orthorhombic Na2AgAsS4 (#31); PBEsol; calculated band gap: 1.34 eV